1. C3H9BrSn in P21/m: r2SCAN+D3(BJ) volume 12 Å³/atom
2. MgCd2ZnS4 in P-42m: DFT-LDA volume 22 Å³/atom
3. Lu2ZnSi in P4/mmm: HSE volume 21 Å³/atom
4. Ca2MoO5 in I4mm: r²SCAN volume 17 Å³/atom
5. CGa4F6O in R3m, at 1 GPa: vdW-DF3-opt2 volume 17 Å³/atom
6. BaCu2InSe3S in Cm, -4.5% axial strain in the [010] direction: GGA-PBEsol volume 24 Å³/atom
7. W3Si2 in P4/mbm, -2% (001) biaxial strain: HISS+SOC volume 14 Å³/atom
8. ScNi2InN in P4/mmm: PET-OMat-S (machine-learned potential) volume 14 Å³/atom
9. CrZn3 in I4/mmm, (100)-layered antiferromagnetic order: GGA-PBEsol volume 14 Å³/atom
10. Pb3Cd3SSe5 in P3m1: HSE volume 26 Å³/atom
11. ZrTiGe2Se2 in P4mm: r²SCAN volume 18 Å³/atom
12. IrWO4 in I41md: GGA-PBEsol volume 11 Å³/atom
13. Hf2RuPdBi2 in I-42d: GGA-PBEsol volume 22 Å³/atom
14. ordered Si0.5Ge0.5 in P-4m2, +1% (100) biaxial strain: Tersoff (force field) volume 22 Å³/atom
15. ZrCo2In in Fm-3m: PET-OMat-S (machine-learned potential) volume 15 Å³/atom
16. FeCo2B in Pnma, -1% biaxial strain in the (100) plane: GGA-PBEsol volume 9 Å³/atom